DFT results

We ran r²SCAN on vacancy-mediated migration of magnesium in Ni3Si (#221) (on Ni's site, paired with a vacancy of Ni) (remark: not checked against measurements; an upper bound; activation energies built on it missed their lab check) and found that its migration barrier in all three dimensions is 1.26 eV and its peak energy of the highest impurity–vacancy exchange step, measured from the most strongly bound impurity–vacancy pair is 0.38 eV.

When Os migration by the vacancy mechanism in TaN (P-6m2) (on N's site, paired with a vacancy of N) is calculated with PBEsol on r²SCAN geometries (remark: not checked against measurements; activation energies built on it missed their lab check), the in-plane migration barrier, (001) plane is 3.72 eV, the upper limit on the migration energy for diffusion in all three dimensions is 4.71 eV and the peak energy of the highest impurity–vacancy exchange step, measured from the most strongly bound impurity–vacancy pair is 1.88 eV.